DFT results

| formula | theory | C-H bond length in the transition state (breaking bond) [angstrom] | H-O bond length in the transition state (forming bond) [angstrom] | ν_imag of the transition state (magnitude, slab frozen) [1/cm] | Q_ads^TS (Bader, net) [e] | ΔE_ZPE‡ for the forward reaction [eV] |
|---|---|---|---|---|---|---|
| the reaction cyclo[C(O)CCH2CHCHCCHCH]* + O* → cyclo[C(O)CCHCHCHCCHCH]* + OH* on Rh(100) | rev-vdW-DF2 | 1.37 | 1.22 | 1276 | -1.24 | -0.14 |